Compound & Space group & Case & Theory & Remark & Result \\
\hline
HfTi$_2$VO$_8$ & P$\bar{1}$ & - & DFT (PBEsol) & doubtful & DOS within ~0.4 eV of E$_F$ 0.280 states/eV per atom; spin polarization near E$_F$ 92.23 % \\
Mn3Co2Ni7 & P2/m & neutral Ni vacancy (site 4 of 5), 24-atom cell & DFT (r2SCAN) & - & DOS within ~0.4 eV of E$_F$ 0.684 states/eV per atom; spin polarization near E$_F$ -47.16 %; cell spin magnetic moment 38.29 Bohr magnetons; largest atomic spin magnetic moment 3.618 Bohr magnetons \\
ordered Sn$_{0.375}$Si$_{0.125}$Ge$_{0.5}$ & P$\bar{4}$3m & Al atom occupying a Sn lattice site, 1 in 12 & DFT (LDA) & doubtful & DOS within ~0.4 eV of E$_F$ 0.124 states/eV per atom \\
AuSbTe$_2$ & R3m & Ag atom occupying an Au lattice site, 1 in 7 & DFT (LDA) & - & DOS within ~0.4 eV of E$_F$ 0.572 states/eV per atom \\
WMoGe$_2$Si$_2$ & Amm2 & neutral Si vacancy (next to 3 Ge, 3 Mo, 2 Si and 2 W), 36-atom cell & r²SCAN+SOC & - & DOS within ~0.4 eV of E$_F$ 0.307 states/eV per atom \\
AgAl3 & P4/mmm & neutral C interstitial, under -1% of biaxial strain in the (001) plane, 32-atom cell & DFT (PBE) & - & DOS within ~0.4 eV of E$_F$ 0.307 states/eV per atom \\
Y$_2$AlSi$_2$ & Immm & In atom occupying an Al lattice site, 25% In & DFT (LDA) & - & DOS within ~0.4 eV of E$_F$ 0.426 states/eV per atom \\
Zr$_2$Mo$_2$S$_7$Br & Cm & far pair & PBE+D3(BJ) & doubtful & DOS within ~0.4 eV of E$_F$ 0.363 states/eV per atom \\
Si$_4$Ge$_3$C & P$\bar{4}$3m & neutral C antisite on the Ge site, 32-atom cell & SCAN & - & DOS within ~0.4 eV of E$_F$ 0.077 states/eV per atom \\
W2CoIr3 & R-3m & - & DFT (PBEsol) & not the ground state & DOS within ~0.4 eV of E$_F$ 1.205 states/eV per atom; spin polarization near E$_F$ -16.22 %; largest atomic spin magnetic moment 0.882 Bohr magnetons \\
CoNi$_3$Si$_8$ & Cmmm & neutral Ni vacancy (site 1 of 2), 24-atom cell & DFT (r2SCAN) & - & DOS within ~0.4 eV of E$_F$ 0.225 states/eV per atom \\
Hg2Ga2Se3Te & P3m1 & - & PBE+D3 & - & DOS within ~0.4 eV of E$_F$ 0.430 states/eV per atom \\
Fe$_2$MoNi$_2$ & C2/m & - & DFT (PBE) & - & DOS within ~0.4 eV of E$_F$ 1.036 states/eV per atom; spin polarization near E$_F$ -21.61 %; largest atomic spin magnetic moment 2.315 Bohr magnetons; ΔE$_{mix}$ vs. C2/m Fe$_3$Ni$_2$ and C2/m Mo$_3$Ni$_2$ 57.49 meV/atom \\
CrGe$_2$SeS$_2$ & Immm & - & DFT (LDA) & - & DOS within ~0.4 eV of E$_F$ 0.270 states/eV per atom; spin polarization near E$_F$ 88.95 %; largest atomic spin magnetic moment 3.884 Bohr magnetons \\
NbMoWReS$_8$ & Pmm2 & - & DFT (r2SCAN) & - & DOS within ~0.4 eV of E$_F$ 0.356 states/eV per atom \\
TaW$_2$Si$_6$ & C2/m & - & r²SCAN+SOC & - & DOS within ~0.4 eV of E$_F$ 0.209 states/eV per atom \\
Ba2Cu2PSb & P-6m2 & Te substituting for Sb, 1 in 4 & DFT (PBE) & doubtful & DOS within ~0.4 eV of E$_F$ 0.290 states/eV per atom \\
Si$_3$Ge$_2$Sn & P3m1 & neutral Si antisite on the Sn site, 24-atom cell & DFT (LDA) & - & DOS within ~0.4 eV of E$_F$ 0.074 states/eV per atom \\
Rh$_2$SbSe$_8$ & P$\bar{1}$ & - & revPBE & - & DOS within ~0.4 eV of E$_F$ 0.394 states/eV per atom \\
TiMoTe$_3$Se & - & 2D slab & revPBE & - & DOS within ~0.4 eV of E$_F$ 0.643 states/eV per atom \\
Zr$_2$AlN MAX phase & - & C atom occupying a N lattice site, 1 in 8 & DFT (PBE) & - & DOS within ~0.4 eV of E$_F$ 0.378 states/eV per atom \\
silver & - & Cd on a lattice site, 1 in 27 & DFT (PBE) & doubtful & DOS within ~0.4 eV of E$_F$ 0.260 states/eV per atom \\
TiPt8 & I4/mmm & Ni substituting for Pt (next to 11 Pt and 1 Ti), 4.17% Ni & DFT (PBEsol) & - & DOS within ~0.4 eV of E$_F$ 0.858 states/eV per atom \\
Si4GeC2Sn & Pm & - & DFT (PBEsol) & - & DOS within ~0.4 eV of E$_F$ 0.196 states/eV per atom \\